First-principles data

1. MnZnAs in P21/m: r2SCAN largest atom-resolved magnetic moment 3.51 μB, saturation magnetisation μ_0M_s 0.00 T, abs((N_↑ − N_↓)/(N_↑ + N_↓)) at E_F 0.00 %, min(E_non-FM) − E_FM -47 meV per magnetic atom